At the RPBE//r2SCAN+rVV10 level, the etch reaction CdF2(s) + HI(g) → CdFI(g) + HF(g) of bulk CdF2 (space group Fm-3m) (remark: only r2SCAN+rVV10 has a lab check's verdict) shows an overall reaction energy per atom removed of 0.31 eV.
At the HSE06 on r2SCAN geometries level, an In atom (bonded to 6 O; 3.91 Å from the defect) at an O vacancy holding two H (charge 0; as two H on metals; the missing O was bonded to 2 Ga and 1 Zn; nearest metals Ga at 1.8 Å, Ga at 2.4 Å, Zn at 2.6 Å, Ga at 3.0 Å and Ga at 3.6 Å) in amorphous indium gallium zinc oxide with an atomic ratio of In:Ga:Zn = 1:4:1 (remark: such values missed their lab check, which had only other elements; a learned potential made the glass; includes a lasting rearrangement of the glass) shows a quadrupole coupling C_Q of ¹¹⁵In of 232 MHz.
At the rev-vdW-DF2 level, adsorbed Si2Cl6 → adsorbed SiCl2SiCl3 + adsorbed Cl on Co/Si-terminated CoSi(100) bearing 2.6 Me-amd ligands per nm² (1.56 nm² cell, Me-amd: N,N'-dimethylacetamidinate) (remark: this method missed its lab check on clean surfaces' barriers; the saddle has no imaginary mode on a rigid slab; the clean surface's cell may differ in width) shows an energy of the transition state less that on the clean surface, both relative to the gas of 0.37 eV.
According to r2SCAN on HSE06 geometries, the (P_{In}–P_{In}) defect complex in zincblende indium phosphide (charge -1, spin 1/2, about C1 symmetry, nucleus: In with 4 P at 2.55 to 2.58 Å, 3.83 Å from the atom with the most spin) (remark: this charge is never the stable one; the isotropic part lacks core polarization; in a test radical the isotropic part was over 25% off the all-electron value) has an isotropic ¹¹⁵In hyperfine coupling a of 193 MHz and an axial ¹¹⁵In hyperfine coupling b (A∥ = a + 2b) of 5.84 MHz.
According to r2SCAN+rVV10, the band of the symmetric C-H stretch of CH3 bonded to Si (the lower in wavenumber of 2 such; one mode per cell) at the reacting site after the step O-H* + O-SiMe2(NMe2)* → (O)2SiMe2* + HNMe2 (earlier: SiMe2(NMe2)2 binds at O-H and loses NMe2 as HNMe2) on amorphous InGaZnO4 with a surface OH density of 6.9 nm⁻² (simulation cell of 1.2 nm²) (remark: not checked against measurements; one small patch, and a learned potential made the glass; the product may have lower forms) has an infrared intensity (per cell, field normal to the surface) of 1.0 km/mol.
At the binary-encounter-Bethe (BEB) theory on G0W0 levels//ωB97X-D3(BJ) level, gaseous NbF4(NHtBu) (name: (tert-butylamido)tetrafluoroniobium) (remark: not checked against measurements) shows a total electron-impact ionization cross section at 100 eV of 21.6 Å², a total electron-impact ionization cross section at 200 eV of 18.4 Å², a total electron-impact ionization cross section at 500 eV of 11.5 Å² and a total electron-impact ionization cross section at 1000 eV of 7.11 Å².
At the r2SCAN+rVV10 on r2SCAN geometries level, an interstitial Ni atom in a-SiOₓ (x = 1.5) (-1 charge state, Fermi level at the middle of the gap, averaged over supercells using the most stable site in each) (remark: not checked against measurements; the glass is a bond-switching model) shows a solution energy (against bulk Ni) of 2.40 eV and a solution energy (against a free Ni atom) of -2.45 eV.
At the HSE level, the (Ta_{Hf}–C_{O}) defect complex in HfZrO4 (HZO) (space group Pc) (polar orthorhombic, layer-by-layer Hf/Zr ordering on (001), defect charge 0, total spin 1/2, O site (nearest neighbors: 2 Hf + 1 Zr, avg. 2.11 Å), defect point group ≈ C1) (remark: this charge is never the stable one) shows a net spin on all the C atoms of 0.68 electrons, a net spin on all the Hf atoms of 0.01 electrons, a net spin on all the O atoms of 0.23 electrons, a net spin on all the Ta atoms of 0.07 electrons and a net spin on all the Zr atoms of 0.01 electrons.
According to r2SCAN ΔSCF on r2SCAN+rVV10 geometries, a Si atom (in SiH3; bonded to 3 H, and to N of the surface) of reacted SiH4 (split into SiH3 (on N) and H (on Ga)) on bare GaN(10-10) (coverage 1.01 per nm²) (remark: not checked against measurements; other products may be lower) has a core-level Si 2p3/2 binding-energy shift (relative to Si bonded to 4 H in gaseous SiH4) of -0.93 eV, an initial-state part of the Si 2p3/2 shift (relative to Si bonded to 4 H in gaseous SiH4) of 1.18 eV and a final-state (screening) part of the Si 2p3/2 shift (relative to Si bonded to 4 H in gaseous SiH4) of -2.11 eV.
At the PBEsol on r2SCAN+rVV10 geometries level, a freestanding (001)-oriented HfO2 thin film 6 cation layers thick, cut from the ferroelectric orthorhombic Pca2_1 phase (polar axis along c, 1×2 cell, F⁻ adsorption on the positive face and F-for-O substitution on the negative face, 1 of each per 52 Å² cell) (remark: not checked against measurements) shows a vacuum level at the polarization's positive face minus that at its negative face of 0.40 eV.
At the rev-vdW-DF2 level, AlH3(N(CH3)3) adsorbed on Al/Sc-terminated Al3Sc(111) precovered with 5.2 I per nm² (A = 1.16 nm²) (remark: the layer rearranges into a higher form than its reference, and a lower one may exist) shows a net Bader charge on the adsorbate of -0.14 e, a work function change on adsorption of -1.00 eV and a highest harmonic wavenumber of the adsorbate of 3052 cm-1.
At the GGA-PBEsol level, perovskite CaTiO3 with 2 Nd for Ca and 2 Al for Ti in 8 formula units (one quasi-random cell, stress-free, space group Pm, pseudocubic axes a ≤ b ≤ c) (remark: not checked against measurements) shows a lattice constant a of 3.791 Å, a lattice constant b of 3.798 Å, a lattice constant c of 3.801 Å and a volume per formula unit of 54.73 Å³.
At the r²SCAN level, Mn solute at the CSL-matched Ir(111)‖Ti(0001) interface (one solute per 1.02 nm² of interface, lattice-matched at 16:13 surface cells with a 13.9° twist, mismatch strain of 2.7% and 2.7% taken up by Ti) (remark: not checked against measurements; an idealized interface, with no sites tried inside the Ti; the interface's composition is only metastable; a lower structure may exist) shows a segregation energy from a substitutional site in bulk Ir (negative if bound) (most stable site) of -0.03 eV.
According to RPBE//rev-vdW-DF2, CHCNH2(ads) → CHCNH(ads) + H(ads) on Al/Cu-terminated η2-CuAl(001) in the b < c < a axis setting has an activation barrier from the adsorbed reactant of 1.73 eV and an energy of the transition state relative to the gas-phase reactant of -0.23 eV.
According to RPBE//rev-vdW-DF2, the reaction Mo((CH3)3CN)2(N(CH3)2)2* → Mo((CH3)3CN)2(N(CH3)2)* + N(CH3)2* on Mo(321) precovered with 3.0 N(CH3)2 per nm² (A = 1.67 nm²) (remark: any barrier to entering the layer is left out) has an energy of the transition state relative to the gas-phase reactant of 6.61 eV.
At the r2SCAN ΔSCF on r2SCAN+rVV10 geometries level, a surface N atom (bonded to 5 Ti, and to Si of the adsorbate; 0.3 Å above the adsorbate-free surface's top heavy atom) beside intact adsorbed SiMe2Cl2 on pristine TiN (100) facet (surface coverage 0.86 nm⁻²) (remark: its lab check passed, but had no case like this; partly dissociated, with a bond stretched by over 18%; at best metastable, as a reacted form is lower) shows a core-level N 1s binding energy (from the Fermi level, calibrated to one measured line) of 397.57 eV, a core-level N 1s binding-energy shift (relative to the substrate's own line) of 0.35 eV, an initial-state part of the N 1s shift (relative to the substrate's own line) of 0.04 eV and a final-state (screening) part of the N 1s shift (relative to the substrate's own line) of 0.31 eV.